bare a-Al2O3, Al atom (in C2H6Al; bonded to 2 C, and to 2 O of the surface) of reacted AlMe3 (split into C2H6Al (on Al and O) and CH3 (on Al)), at a coverage of 0.90/nm² by r²SCAN ΔSCF on r²SCAN+rVV10 geometries (remark: not checked against measurements; one small patch, and a learned potential made the glass; other products may be lower) -> core-level Al 2p3/2 binding-energy shift (relative to Al bonded to 3 C in gaseous AlMe3) 0.70 eV, initial-state part of the Al 2p3/2 shift (relative to Al bonded to 3 C in gaseous AlMe3) 1.68 eV, final-state (screening) part of the Al 2p3/2 shift (relative to Al bonded to 3 C in gaseous AlMe3) -0.98 eV